Calculated properties

[DFT (PBEsol)] TlLa₅Se₄ (space group #87): electronic density of states near the Fermi level (within about 0.4 eV) = 0.510 states/eV per atom
[DFT (r2SCAN)] Pd₂CoFeP₂ (space group #115), substitutional lithium impurity at the palladium site, 1 out of 8: substitutional energy = -0.52 eV